Calculated properties

- Dy3Sc2Ga3O12 (space group P1): r²SCAN binding energy of a hydrogen-like donor 27.05 meV, orbital radius of a hydrogen-like donor 11.7 Å, static permittivity that screens a point charge 22.3
- CdIn2Se2S2 (space group F-43m): r²SCAN binding energy of a hydrogen-like donor 8.1 meV, orbital radius of a hydrogen-like donor 64.1 Å, static permittivity that screens a point charge 13.8
- BeGa2Te4 (space group I-4): r2SCAN+rVV10 binding energy of a hydrogen-like donor 54.6 meV, orbital radius of a hydrogen-like donor 11.4 Å, static permittivity that screens a point charge 11.3
- CaMgInSiAs (space group P3m1): r²SCAN binding energy of a hydrogen-like donor 15.6 meV, orbital radius of a hydrogen-like donor 21.2 Å, static permittivity that screens a point charge 20.2
- RaSnO3 (space group Pm-3m): r²SCAN binding energy of a hydrogen-like donor 8.7 meV, orbital radius of a hydrogen-like donor 48.9 Å, static permittivity that screens a point charge 17.0
- rocksalt BaO: LDA binding energy of a hydrogen-like donor 1.4 meV, orbital radius of a hydrogen-like donor 56.8 Å, static permittivity that screens a point charge 94.8
- InSCl (space group F-43m): r2SCAN+rVV10 binding energy of a hydrogen-like donor 66.4 meV, orbital radius of a hydrogen-like donor 12.2 Å, static permittivity that screens a point charge 9.1
- La3Ga5O12 (space group Ia-3d): r²SCAN binding energy of a hydrogen-like donor 33.7 meV, orbital radius of a hydrogen-like donor 15.6 Å, static permittivity that screens a point charge 13.5
- MgCdAs4 (space group P21/c): r²SCAN binding energy of a hydrogen-like donor 19.0 meV, orbital radius of a hydrogen-like donor 31.3 Å, static permittivity that screens a point charge 12.1
- Mg2TaN3 (space group P21/c): r²SCAN binding energy of a hydrogen-like donor 5.0 meV, orbital radius of a hydrogen-like donor 35.0 Å, static permittivity that screens a point charge 40.8
- NaInSe2 (space group R-3m): r2SCAN+rVV10 binding energy of a hydrogen-like donor 28.2 meV, orbital radius of a hydrogen-like donor 17.1 Å, static permittivity that screens a point charge 14.9
- LiSr2CuAs2 (space group Pmmn): r2SCAN+rVV10 binding energy of a hydrogen-like donor 29.8 meV, orbital radius of a hydrogen-like donor 13.0 Å, static permittivity that screens a point charge 17.3
- 3C-SiC (space group F-43m): r²SCAN binding energy of a hydrogen-like donor 46.9 meV, orbital radius of a hydrogen-like donor 15.5 Å, static permittivity that screens a point charge 9.8
- Ag2HgSiS4 (space group I-42m): r²SCAN binding energy of a hydrogen-like donor 18.1 meV, orbital radius of a hydrogen-like donor 31.1 Å, static permittivity that screens a point charge 13.0
- calcium-ferrite-type CaGa2O4 (space group Pnma): r²SCAN binding energy of a hydrogen-like donor 26.0 meV, orbital radius of a hydrogen-like donor 18.8 Å, static permittivity that screens a point charge 14.6
- Zn6In5GaAs6Te6 (space group Pmm2): r2SCAN+rVV10 binding energy of a hydrogen-like donor 5.4 meV, orbital radius of a hydrogen-like donor 104.5 Å, static permittivity that screens a point charge 12.7